Calculated properties

MoOF4 (space group P21/c); r²SCAN+rVV10; E_above_hull: 0.0 meV/atom; atomisation energy per atom: 4.70 eV per atom; density: 3.71 g/cm³